Simulation summary

NbPtTe4 (space group P2/m), at 3 GPa | r2SCAN+D3(BJ) | volume per atom 25.3 Å3/atom
Ba4SbNbS8 (space group C2/m), uniaxial strain ε = -2.4% along [010] | PBE | volume per atom 27.7 Å3/atom
fluorite ThO2, ε_biax = -1% in the (001) plane | r²SCAN | E_strain 3.832 meV atom⁻¹ | half-trace of the in-plane stress tensor (compression negative) -4.245 GPa
MgZn2S2Se (space group P3m1), ε_biax = -1.5% in the (0001) plane | PBE | lowest ω_opt(Γ) (< 0 if imaginary) 53.80 cm-1 | mean high-frequency relative permittivity 5.617 | long-wavelength index of refraction (isotropic average) 2.370
YCo3 (space group R-3m) | LDA | computed bandgap 0.00 eV
LuInGa2O6 (space group P-3m1), on the lattice of ScInGa2O6 | MACE-MPA-0 (machine-learned potential) | elastic stiffness c44 102.7 GPa | νH 0.322 | longitudinal wave velocity of the polycrystalline aggregate 6.247 km/s | isotropic aggregate VS 3.204 km/s | θD^el 470.8 K
B2 RhAl | r2SCAN+rVV10 | volume per atom 13.1 Å3/atom
PbI2, two-dimensional (2D) nanosheet | PBEsol (remark: without LO-TO splitting) | maximum zone-center phonon frequency (no LO-TO splitting) 123 cm-1
Sr2RuSnO6 (space group I4/m) | revPBE | magnetic moment per atom 0.20 μB per atom
ZrTiGe4O12 (space group C2) | PBE (remark: doubtful) | me* 1.72 mₑ
ordered Sn0.25Si0.75 (space group R3m), uniaxial strain ε = +1.5% along [0001] | GFN1-xTB (tight binding) | volume per atom 24.3 Å3/atom
Sc3In2AlN6 (space group C2/m) | PBEsol | min. N–1NN distance 2.131 Å | maximum distance from N to its first-shell neighbors 2.381 Å
purple gold (AuAl2), at 4 GPa | MS2 | density of electronic states g(E) within roughly 0.2 eV on either side of the Fermi level 0.291 states/eV per atom | ⟨vF⟩ 11.19 10⁵ m/s
B1 GdN, at 4 GPa | PBEsol (remark: without LO-TO splitting) | maximum zone-center phonon frequency (no LO-TO splitting) 182 cm-1
CaSc2NbO6 (space group R32), at 6 GPa | PBE | dilatation ΔV/V -4.898 %
HfO2 (space group P42/nmc) | LDA | computed bandgap 4.61 eV [measured: HfO2 (amorphous): band gap 5.7 eV (electron energy loss spectroscopy)]